Calculated properties

Formula; Space group; Functional; ΔH_f [eV atom⁻¹]
As3 B3 Ga2 Sb2; Imm2; PET-OMat-S (machine-learned potential); 0.19